DFT results

MnCoRuSn (Pmmm) by LDA (remark: doubtful: it includes the strain energy of another functional's geometry) -> ΔE_mix vs. P4/mmm MnCo2Sn and P4/mmm MnRu2Sn 55.52 meV per atom
Mn2CoRu3Sn2 (Fmmm) by AM05 (remark: doubtful: it includes the strain energy of another functional's geometry) -> ΔE_mix vs. P4/mmm MnCo2Sn and P4/mmm MnRu2Sn 36.13 meV per atom